Simulation summary

We ran LDA on TiV6Mn2 (C2/m) (remark: doubtful: it includes the strain energy of another functional's geometry) and found that its formation energy is -0.14 eV per atom.

When HfZr2TiS6O2 (C2) is calculated with SevenNet-l3i5 (machine-learned potential), the formation energy is -1.65 eV per atom.

We ran WC on InGa4PN3Sb (Cm) (remark: doubtful: it includes the strain energy of another functional's geometry) and found that its formation energy is -0.24 eV per atom.

We ran rVV10 on a freestanding sheet of Mn3PtS8 (R-3m) (1 layer) and found that its formation energy is -0.53 eV per atom.

We ran rev-vdW-DF2 on InGa3TeSe2S (Pm) and found that its formation energy is -0.48 eV per atom.

When CaAg2SiSe4 (I222) is calculated with PBEsol, the formation energy is -0.66 eV per atom.

We ran vdW-DF2 on La4PdZn (P4/mcc) (remark: doubtful: it includes the strain energy of another functional's geometry) and found that its formation energy is -0.28 eV per atom.

When VWAsP (Pmn21) is calculated with SevenNet-0 (machine-learned potential), the formation energy is -0.49 eV per atom.

We ran PBEsol on Li3AgCu2P2S8 (C2) and found that its formation energy is -0.62 eV per atom.

We ran HSE06 on Co2PtNi (I4/mmm) (remark: doubtful: it includes the strain energy of another functional's geometry) and found that its formation energy is -0.29 eV per atom.

We ran SevenNet-0 (machine-learned potential) on Ba4Ge2O (P21/m) and found that its formation energy is -1.09 eV per atom.

We ran AM05 on rock-salt SrS (Fm-3m) (remark: doubtful: it includes the strain energy of another functional's geometry) and found that its formation energy is -2.26 eV per atom. When it is measured, the formation enthalpy is -472.4 kJ/mol (298 K).